Calculated properties

crystal; method; computed min. direct gap [eV]
pyrochlore Lu2Ti2O7; r2SCAN; 3.134